Computed values

| compound | symmetry | system | method | mean atomic volume [Å3/atom] |
|---|---|---|---|---|
| AgCuAu2Sn2 | Cmcm, orthorhombic | -1.2% biaxial strain in the (001) plane | PET-OMat-S (machine-learned potential) | 19.7 |